With r2SCAN on r2SCAN+rVV10 geometries, we obtain for a surface Si atom (bonded to O and 2 C, and to Cl of the adsorbate; 1.4 Å below the adsorbate-free surface's top heavy atom) beside reacted BCl3 (split into CH3BCl2 (with CH3 from the slab, with no bond to the surface) and Cl (on Si)) on α-cristobalite SiO2(101) surface with 2.4 OSi(CH3)3 and 2.4 OH groups per nm² (coverage 0.61 per nm²) (remark: one of several forms of this termination; other products may be lower) a Bader charge of Si (ground state) of 2.92 e and a Bader charge of Si (with the core hole, counting its charge) of 2.26 e. Calculations on a surface O atom (bonded to 3 Hf, and to Hf of the adsorbate; 2.1 Å below the adsorbate-free surface's top heavy atom) beside the adsorbed product of the step O-H* + (O)2Hf(NMe2)2* → (O)3Hf(NMe2)* + HNMe2 (earlier: Hf(NMe2)4 binds at O-H and loses NMe2 as HNMe2, then the grafted group loses NMe2 as HNMe2 to another O-H) on hydroxylated (-111) face of monoclinic-phase HfO2 bearing 2.3 terminal and 2.3 bridging OH groups per square nanometer (coverage 0.76 per nm²) with r2SCAN on r2SCAN+rVV10 geometries (remark: the product may have lower forms) yield a Bader charge of O (ground state) of -1.33 e and a Bader charge of O (with the core hole, counting its charge) of -0.81 e. Calculations on the gas-phase dissociative electron attachment e⁻ + CdH → Cd + H⁻ with ωB97M-V//ωB97X-D3(BJ) (remark: not checked against measurements) yield a thermochemical threshold energy at 0 K of 0.06 eV. Calculations on the formation of MoBr2* and NH3* from Mo(NH3)Br2* on the Mo/N-terminated (001) facet of β-phase Mo2N with r2SCAN+rVV10//rev-vdW-DF2 (remark: the same calculation in rev-vdW-DF2 missed its lab check) yield an activation barrier from the adsorbed reactant of 0.89 eV. With rev-vdW-DF2, we obtain for an adlayer of atomic Al on Al-terminated Al3Ti(110) (1.4 nm² cell) a work function (6.4 per nm²) of 4.42 eV, a mean Bader charge per adsorbate (6.4 per nm²) of -0.02 e, a work function (17.1 per nm²) of 4.32 eV and a mean Bader charge per adsorbate (17.1 per nm²) of 0.00 e. With r²SCAN, we obtain for P on C's site next to interstitial H in 4H-SiC [P63mc] (in its lowest form at each charge) (remark: the pair may not be bound; not checked against measurements) a relaxation volume (charge +2, Fermi level at the valence band top) of 16.4 Å³, a relaxation volume (charge +2, Fermi level at the conduction band bottom) of 17.1 Å³, a slope of the formation energy with tensile biaxial strain in the (001) plane (charge +2, Fermi level at the valence band top) of -430 meV/%, a slope of the formation energy with tensile strain under uniaxial stress along [100] (charge +2, Fermi level at the valence band top, minimum over orientations) of -177 meV/% and a slope of the formation energy with tensile strain under uniaxial stress along [100] (charge +2, Fermi level at the valence band top, maximum over orientations) of -166 meV/%. Calculations on a surface Si atom (bonded to 3 Co and 3 Si, and to O of the adsorbate; 0.1 Å below the adsorbate-free surface's top heavy atom) beside intact adsorbed iPrOH on bare CoSi2(111), ending in a Si-Co-Si trilayer (coverage 0.91 per nm²) with PBEsol ΔSCF on r2SCAN+rVV10 geometries (remark: its lab check passed, but had no case like this) yield a core-level Si 2p3/2 binding energy (from the Fermi level, calibrated to one measured line) of 99.82 eV and a core-level Si 2p3/2 binding-energy shift (relative to the substrate's own line) of 0.25 eV. With r2SCAN+rVV10//rev-vdW-DF2, we obtain for the loss of one F atom from adsorbed CF3CO to the Ru(0001) surface, leaving CF2CO* and F* (remark: the same calculation in rev-vdW-DF2 missed its lab check) an activation barrier from the adsorbed reactant of 0.79 eV. Calculations on orthorhombic ZrSi [Cmcm, No. 63] (0.2 at.% excess Zr) with PBEsol + dilute-defect thermodynamics (remark: the same calculation in r2SCAN missed its lab check on diffusion in compounds) yield an effective activation energy at 300 °C of diffusion by the Si vacancy, formation plus migration (along a) of 4.40 eV, an effective activation energy at 300 °C of diffusion by the Zr antisite-vacancy pair, formation plus migration (along a) of 4.08 eV, an effective activation energy at 300 °C of diffusion by the divacancy, formation plus migration (along a) of 6.18 eV and an effective activation energy at 300 °C of diffusion by the Si interstitial, formation plus migration (along a) of 7.86 eV. Calculations on the reaction Si-H* + Ru(EtCp)(dmpd) → Si-Ru(EtCp)* + Hdmpd (Ru(EtCp)(dmpd) = (2,4-dimethylpentadienyl)(ethylcyclopentadienyl)ruthenium) on Si(100)-(2×1) with two H per dimer, one on each dimer atom (1.18 nm² cell, gas at 10 Pa) with transition-state theory on optB88-vdW//r2SCAN+rVV10 (remark: not checked against measurements) yield a Arrhenius activation energy of desorption of the gaseous product (250 °C) of 1.64 eV and a log10 of the rate constant of desorption of the gaseous product in s⁻¹ (250 °C) of 4.0. Calculations on a Ga atom (bonded to 4 O at 1.78 to 1.89 Å) in amorphous InGaZnO4 (cooled at 270 K/ps) (defect-free, quenched sample 1) with r²SCAN (remark: such values missed their lab check; a learned potential made the glass) yield a quadrupole coupling C_Q of ⁷¹Ga of -19.3 MHz and a field-gradient asymmetry η of 0.66. With r2SCAN+rVV10 on rescaled rev-vdW-DF2 geometries, we obtain for Ni_Si in the surface plane of C54-TiSi2(111) (Si termination) (axes a < b < c) (remark: the same calculation in rev-vdW-DF2 missed its lab check on pure metals; the clean surface is partly reconstructed) a substitution energy (Ni taken from ferromagnetic solid Ni, Si returned to solid Si) of 0.99 eV and a segregation energy (from the like site 4.4 Å deep, negative if this site is favored) of 0.28 eV. With HSE06 ΔSCF on r2SCAN+rVV10 geometries, we obtain for a Ta atom (bonded to 5 Cl, and to 3 O of the surface) of intact adsorbed TaCl5 on bare, unpassivated (0001) surface of the α polymorph of Al2O3 (coverage 0.73 per nm²) (remark: its lab check passed, but had no case like this; its calibration, in a metal, may not carry over; less sure, as electrons probably drifted into a level that the hole pulls down; less sure for a transition metal in a compound) a core-level Ta 4f7/2 binding energy (from the vacuum level of the adsorbate-free surface, calibrated to one measured line) of 32.49 eV. With rev-vdW-DF2//r2SCAN+rVV10, we obtain for the AlCl3/β-Si3N4(0001) adsorption system with site densities of 6.0 per nm² for OH and 6.0 per nm² for NH (coverage 0.67 per nm², intact) (remark: not checked against measurements; counts from the monomer, though the vapour can be largely dimers; the surface is metastable, as it has a lower form; a bond of the surface opens) an adsorption energy (negative if bound) of -1.98 eV. With rev-vdW-DF2, we obtain for atomic Si on Rh(111) a net Bader charge on the adsorbate of 0.81 e, a work function change on adsorption (one adsorbate per 1.01 nm²) of -0.13 eV and a highest harmonic wavenumber of the adsorbate of 332 cm-1. Calculations on cubic AlNbRu2 [Fm-3m, No. 225] (r2SCAN structure) with LAK (remark: its Fermi surface is small, so slight doping could change this greatly; it has a gap, or nearly one, in some functional, so may be no metal) yield a mean Fermi velocity of 3.23 ×10⁵ m/s. With DD-PBE0, we obtain for the O-site F dopant in a-Ga2O3 (at an O site originally bonded to Ga at 1.86 Å, Ga at 1.89 Å, Ga at 1.96 Å, Fermi level at the conduction band minimum, against ½F2 and ½O2) (remark: a learned potential made the glass; not checked against measurements; one site in one model; includes a lasting rearrangement of the glass) a formation energy (charge -1) of 0.06 eV. With RPBE//rev-vdW-DF2, we obtain for MoCl4 adsorbed on the Mo(110) surface precovered with 23.2 × 10^14 B atoms/cm² (1.12 nm² cell) (remark: the same calculation in rev-vdW-DF2 missed its lab check on clean surfaces; an adsorbed state may be short-lived) an adsorption energy (negative if bound) of -2.03 eV. With ωB97M-V without VV10//ωB97X-D3(BJ), we obtain for gaseous InF (name: indium monofluoride) a dipole moment of 3.27 D. Calculations on the Si adatom on Mo/Si-terminated A15 Mo3Si(100) (ideal cut, lowest-energy termination) with RPBE (remark: not checked against measurements) yield an effective formation energy (against the bulk, stoichiometric crystal at 300 °C) of 0.66 eV. Calculations on Sn substituting for Al at the Σ5 (310)[001] symmetric tilt grain boundary in CsCl-type NiAl (one solute atom per 0.78 nm²) with RPBE (remark: not checked against measurements) yield a Rice-Wang change in the work of separation per solute atom (negative if embrittling) (solute at its most stable site on either fracture surface) of -0.99 eV. With transition-state theory on CCSD(T)//PBE0-D3(BJ), we obtain for the gas-phase reaction Si(vinyl)(NMe2)3 → SiH(NMe2)3 + C2H2 (remark: not checked against measurements) a log10 of the high-pressure rate constant in s⁻¹ (200 °C) of -27.5, a log10 of the high-pressure rate constant in s⁻¹ (300 °C) of -20.3 and a log10 of the high-pressure rate constant in s⁻¹ (400 °C) of -15.2. Calculations on the reaction CH2CCCHCHC* → CHCCCHCHC* + H* on Al/Ir-terminated IrAl(110) with optB88-vdW//rev-vdW-DF2 (remark: not checked against measurements) yield a reaction energy (each species adsorbed separately) of 0.30 eV. With scalar-relativistic Hartree-Fock, we obtain for an isolated pair of neutral Kr and Sb atoms (lowest electronic state found, relative to the separate atoms) (remark: not checked against measurements) an interaction energy (0.3 Å apart) of 10837.7 eV, an interaction energy (0.35 Å apart) of 7408.6 eV, an interaction energy (0.4 Å apart) of 5189.2 eV, an interaction energy (0.45 Å apart) of 3667.4 eV, an interaction energy (0.5 Å apart) of 2679.0 eV and an interaction energy (0.6 Å apart) of 1543.2 eV. Calculations on the gas-phase reaction PH2(NHtBu) → PH2(NH2) + Me2C=CH2 with transition-state theory on r2SCAN-D4//PBE0-D3(BJ) (remark: not checked against measurements) yield a log10 of the high-pressure rate constant in s⁻¹ (200 °C) of -15.0, a log10 of the high-pressure rate constant in s⁻¹ (300 °C) of -9.9 and a log10 of the high-pressure rate constant in s⁻¹ (400 °C) of -6.3. With a collision-limit estimate on CCSD(T)//PBE0-D3(BJ), we obtain for the gas-phase reaction PbEt4 → PbEt3 + Et (remark: not checked against measurements) a log10 of an upper bound on the high-pressure rate constant in s⁻¹ (200 °C) of -4.9, a log10 of an upper bound on the high-pressure rate constant in s⁻¹ (300 °C) of -0.6 and a log10 of an upper bound on the high-pressure rate constant in s⁻¹ (400 °C) of 2.4. Calculations on TaSiAs [P4/nmm] (r2SCAN structure) with r2SCAN + Boltzmann transport with a constant mean free path (remark: not checked against measurements) yield a transverse orbital magnetoresistance Δρ/ρ (averaged over three axes, with field times mean free path at 100 T nm) of 4.5 %, a transverse orbital magnetoresistance Δρ/ρ (averaged over three axes, with field times mean free path at 1000 T nm) of 110 %, a longitudinal orbital magnetoresistance Δρ/ρ (averaged over three axes, with field times mean free path at 100 T nm) of 2.0 % and a longitudinal orbital magnetoresistance Δρ/ρ (averaged over three axes, with field times mean free path at 1000 T nm) of 28 %. With RPBE//rev-vdW-DF2, we obtain for an adlayer of EtCp on Co(0001) (1.33 nm² cell) (remark: not checked against measurements; at best metastable in rev-vdW-DF2; a forced packing, past saturation) a mean formation energy per adsorbate (4.5 per nm², against CH4(g) and H2(g)) of 9.55 eV. Calculations on Li and V co-doped wurtzite AlN (4.17% and 4.17% of cation sites, respectively) (stress-free, one quasi-random Al44Li2V2N48 cell) with r2SCAN+rVV10 (remark: this method missed its lab check) yield an electromechanical coupling kt² of 7.6 %. With HSE06, we obtain for Ag replacing Mg (Ag_Mg) in rock-salt MgO (remark: this charge state isn't settled) a distance from the Ag atom to its nearest neighbour, O (charge -1) of 2.29 Å and a displacement of the Ag atom from the lattice site (charge -1) of 0.00 Å. Calculations on P substituting for Co at the coincidence interface of Si-terminated CoSi2(111) with Ta-terminated WC-type TaN(0001) (substituting on the most open Co site, one solute atom per 0.86 nm², matched at 7:12 surface cells, rotated by 10.9°, TaN strained by -2.2% and -2.2%) with r²SCAN (remark: not checked against measurements; an idealized interface, with no sites tried inside the TaN) yield a segregation energy from a substitutional site in bulk CoSi2 (negative if bound) of -0.04 eV. Calculations on the gas-phase dissociative electron attachment e⁻ + AlMeBr → AlBr + CH3⁻ with PBE0-D3(BJ)//ωB97X-D3(BJ) (remark: not checked against measurements) yield a thermochemical threshold energy at 0 K of 1.65 eV.